Computed values

1. Ta_n cluster (n = 5) on silylated α-cristobalite SiO$_2$(101) (OSiMe3 coverage 2.4 nm⁻², OH coverage 2.4 nm⁻²), most stable configuration found, no reaction with the surface: PBEsol (remark: the same calculation in r2SCAN+rVV10 missed its lab check; may include a change of the surface itself; an atom lies within the surface; rests on an intact structure that is metastable against reacting with the surface) E$_{form}$ per atom (vs. bulk metal) 3.32 eV, E$_b$ = (E$_{slab}$ + n E$_{atom}$ − E$_{cluster}$/slab)/n 5.61 eV
2. Al(CH3)3 adsorbed on Al-terminated Al3Ta(110) precovered with 8.6 Cl per nm², 1.4 nm² cell: optB88-vdW//rev-vdW-DF2 (remark: the same calculation in rev-vdW-DF2 missed its lab check on clean surfaces; the surface itself rearranges; the layer rearranges into a lower form than its reference; the layer has a lower arrangement that the search missed; may include a further rebuilding of the surface) adsorption energy E$_{ads}$ (negative = bound) -0.70 eV
3. bromine transfer from ScBr$_2$* to the Sc/Si-terminated ScSi(010) surface (c < a < b axis convention) to give ScBr* and Br*: RPBE//rev-vdW-DF2 reaction barrier measured from the adsorbed reactant 1.15 eV
4. unpassivated silicon (100) in the p(2×2) tilted-dimer structure, surface Si atom (bonded to 3 Si, and to N of the adsorbate; 0.4 Å below the adsorbate-free surface's top heavy atom; one of 2 alike) beside intact adsorbed Hf(NEtMe)4, surface coverage 0.42 nm⁻²: PBEsol ΔSCF on r2SCAN+rVV10 geometries (remark: its lab check passed, but had no case like this) E$_B$(Si 2p3/2) (adsorbate-free surface E$_{vac}$ = 0, calibrated to one experimental line) 104.74 eV, XPS chemical shift of Si 2p3/2 from the substrate component 0.40 eV
5. α-AlF$_3$(01$\bar{1}$2) with one extra AlF$_3$ formula unit, reaction Al* + 3 F* + PEt3(g) → AlF3(PEt3)(g) at the added Al atom (originally bonded to 5 F), lateral cell area of 1.92 nm²: rev-vdW-DF2//r2SCAN+rVV10 (remark: not checked against measurements) ΔE$_{rxn}$ per atom removed (overall reaction) 1.25 eV
6. NbSi2 (P6222), La migration by the vacancy mechanism, on Si's site, paired with a vacancy of Si: RPBE on r2SCAN geometries (remark: not checked against measurements; activation energies built on it missed their lab check) migration barrier E$_m$ (∥ [001]) 2.45 eV, upper limit on the migration energy for diffusion in all three dimensions 2.96 eV, energy of the highest solute–vacancy exchange transition state above the lowest-energy solute–vacancy pair 2.45 eV
7. reaction SiH3CH3* → CH3* + SiH3* on Si-terminated PtSi(011) (axes b < a < c) precovered with 17.7 Pt per nm², simulation cell of 1.58 nm² in the surface plane: rev-vdW-DF2 (remark: this method missed its lab check on clean surfaces' barriers; a bond is so stretched that an adsorbate may be little more than its pieces; only an estimate, as no saddle converged) activation barrier for the back reaction starting from separately adsorbed products 1.88 eV
8. the reaction TiBr4* → TiBr3* + Br* on Al-terminated Al3Ti(110) precovered with 17.1 Al per nm², 1.4 nm² cell: harmonic transition-state theory on RPBE//rev-vdW-DF2 (remark: DFT didn't follow the whole path; may be too fast, as any rise to the separated fragments isn't counted) log10 of the reactive sticking coefficient at 300 °C -6.9
9. zinc interstitial in amorphous TiB$_2$, atom relaxed after insertion at the largest voids, unweighted mean over sites: r2SCAN (remark: this method missed its lab check; a learned potential made the glass; the glass settled further at some sites; an estimate, as the glass settled further at some sites; single hops understate the barrier to diffusion) E$_{sol}$ at the TS of the minimum-barrier hop (vs. bulk Zn) 2.23 eV
10. hydroxylated (001) face of monoclinic-phase HfO$_2$ bearing 7.6 bridging OH groups per square nanometer, surface Hf atom (bonded to 6 O, and to N of the adsorbate; 1.0 Å below the adsorbate-free surface's top heavy atom) beside reacted HfCp(NMe2)3 (turned into C11H24HfN3 (with H from the slab, on Hf and O)), surface coverage 0.95 nm⁻²: HSE06 ΔSCF on r2SCAN+rVV10 geometries (remark: its lab check passed, but had no case like this; other products may be lower; less sure for a transition metal in a compound) XPS chemical shift of Hf 4f7/2 from the substrate component 0.22 eV
11. Hf$_{0.5}$Zr$_{0.5}$O$_2$ + 12.5 at.% La (cation basis), orthorhombic Pbca, antipolar, with 3.12% of O sites empty to balance the dopant charge, epitaxially strained to the (111) plane of the polar phase at +2% biaxial strain, in its own lowest-energy orientation, single Hf$_{14}$Zr$_{14}$La$_4$O$_{62}$ SQS: HSE06 on r2SCAN+rVV10 geometries (remark: not checked against measurements) theoretical band gap E$_g$ (counting any defect levels) 5.3 eV
12. gaseous GeF4(OMe2), name: (dimethyl ether)tetrafluorogermanium: G0W0@ωB97X-D3(BJ)//ωB97X-D3(BJ) (remark: not checked against measurements) negative of the energy of occupied level 14 relative to vacuum, counted from the highest, degenerate levels grouped 20.2 eV, negative of the energy of occupied level 15 relative to vacuum, counted from the highest, degenerate levels grouped 22.8 eV, negative of the energy of occupied level 16 relative to vacuum, counted from the highest, degenerate levels grouped 24.8 eV, negative of the energy of occupied level 17 relative to vacuum, counted from the highest, degenerate levels grouped 33.6 eV, negative of the energy of occupied level 18 relative to vacuum, counted from the highest, degenerate levels grouped 35.9 eV, negative of the energy of occupied level 19 relative to vacuum, counted from the highest, degenerate levels grouped 37.0 eV
13. niobium nitride (NbN) (P$\bar{6}$m2, No. 187), germanium-for-niobium substitution, chemical potentials bounded by the elemental phases or spontaneous vacancy formation, competing compounds not considered: optB86b-vdW on r2SCAN geometries (remark: not checked against measurements) Ge impurity formation energy in the Nb-rich limit, referenced to bulk Ge 4.46 eV, Ge impurity formation energy in the N-rich limit, referenced to bulk Ge 1.79 eV
14. monolayer HfOI$_2$ in the NbOI$_2$ structure, polar initial guess, then relaxed: r2SCAN+rVV10 (remark: not checked against measurements; it has no polar well) E$_v$(Γ) vs. top-surface vacuum level -5.880 eV, E$_C$(Γ) − E$_{vac}$,top -4.363 eV
15. XeF$_2$ adsorption on fluorinated bixbyite In$_2$O$_3$(111), bridging F coverage 3.4 nm⁻², coverage 0.56 per nm², reacted: split into XeF (on O) and F (on In), 1 Xe-F bond opened: r2SCAN+rVV10 (remark: not checked against measurements; other products may be lower) adsorption energy with surface reaction, referenced to the gas-phase molecule (exothermic negative) -1.14 eV
16. hafnium zirconium oxide (HfZrO$_4$) (P$\bar{1}$, No. 2), palladium at an interstitial site, alloy with ordered site occupancies: HSE06 (remark: a lower state may be missing; a charge may not be stable; this method missed its lab check on levels) ZPL for capture of a valence-band hole (initial charge state +1) 3.02 eV, lattice relaxation energy for hole capture by the +1 charge state 1.35 eV, emission maximum assuming radiative hole capture by a center of charge +1 1.68 eV, 300 K emission peak width (FWHM) for capture of a VBM hole by the +1 charge state 0.74 eV
17. one He atom on free-standing pristine monolayer 1H-MoTe2, in its well within the opening: r2SCAN+rVV10 distance from the midplane of the sheet 0.00 Å, He Bader charge -0.09 e, closest He···Mo contact distance between guest and sheet 1.87 Å, enlargement of the opening, measured as the mean in-plane movement of the guest's nearest neighbours away from it 0.15 Å, maximum displacement magnitude u$_{max}$ among sheet atoms 0.29 Å, total magnetization 2 μ_B
18. zinc blende ZnS doped with 4.17% Mg on the cation sites, σ = 0, single SQS configuration, Zn$_{46}$Mg$_2$S$_{48}$: HSE06 on r2SCAN+rVV10 geometries (remark: this method missed its lab check) theoretical band gap E$_g$ (counting any defect levels) 3.5 eV
19. H-covered Ge(100)-p(2×1) with all dimers doubly occupied (one H per dimer Ge), O atom (in O2; bonded to O, and to Ge of the surface; one of 2 alike) of reacted O2 (inserted into a surface Ge-Ge bond), surface coverage 0.78 nm⁻²: r2SCAN ΔSCF on r2SCAN+rVV10 geometries (remark: not checked against measurements; other products may be lower; less sure, as electrons probably drifted into a level that the hole pulls down) O 1s binding energy shift relative to O bonded to 2 H in gas-phase H$_2$O -4.02 eV, final-state relaxation contribution to the O 1s chemical shift from oxygen bonded to 2 hydrogen atoms in the free H$_2$O molecule -5.02 eV
20. non-crystalline Ga-Zn oxide of metal composition Ga:Zn = 1:1, O atom (bonded to 3 Ga; 3.28 Å from the defect) at an O vacancy (charge +2; the missing O was bonded to 2 Ga and 1 Zn; nearest metals Zn at 2.0 Å, Ga at 2.2 Å, Ga at 2.9 Å, Zn at 3.3 Å and Ga at 3.5 Å): HSE06 on r2SCAN geometries (remark: such values missed their lab check; a learned potential made the glass) ¹⁷O NMR quadrupolar coupling parameter C_Q 6.27 MHz
21. non-crystalline Ga-Zn oxide of metal composition Ga:Zn = 5:1, 60 Ga atoms, defect-free, melt-quenched sample 5: r2SCAN (remark: not checked against measurements; a learned potential made the glass) atom-to-atom spread (1σ) of the initial-state Ga 1s shift 0.19 eV, min. Ga 1s ΔE$_B$ (initial state, vs. mean) -0.40 eV, maximum initial-state Ga 1s binding-energy shift relative to the mean over these atoms 0.53 eV
22. adsorbed aluminum cluster of 4 atoms on clean InP(110), most stable configuration found, no reaction with the surface: HSE06+D3(BJ)//r2SCAN+rVV10 (remark: the same calculation in r2SCAN+rVV10 missed its lab check; may include a change of the surface itself; the intact adatom is only metastable; rests on an intact structure that is metastable against reacting with the surface; the flat form isn't level) binding energy per atom relative to isolated adatoms (positive = bound) 0.53 eV
23. adsorbed Mg monomer at a type-B step (triangular microfacet) on Ir(111): transition-state theory on PBEsol with r2SCAN+rVV10's prefactor (remark: the same calculation in r2SCAN+rVV10 missed its lab check on barriers) terrace hopping rate per path at 25 °C 2.3e+10 s⁻¹, terrace hopping rate per path at 100 °C 6e+10 s⁻¹
24. O diffusion along the coincidence interface of W(001) with TiN(001), commensurate 8:9 interface supercell, rotated 45°, TiN strained -0.2%/-0.2%: r2SCAN (remark: this method missed its lab check; an idealized interface) total activation energy for diffusion along [010] 1.75 eV, total activation energy for diffusion along [$\bar{1}$00] 1.75 eV, activation energy difference relative to bulk diffusion, along the easiest direction 1.59 eV, Q$_{gb}$ − Q$_v$ + E$_{seg}$ (minimum over directions, E$_{seg}$ < 0 for segregation) -2.37 eV